Simulation summary

1. CsNbN2 [Fd-3m]: GGA-PBEsol median energy of optical transitions 3.812 eV
2. HfZrN2 [Pmmn]: MS2 (remark: doubtful: it includes the strain energy of another functional's geometry) formation energy per atom -1.9 eV per atom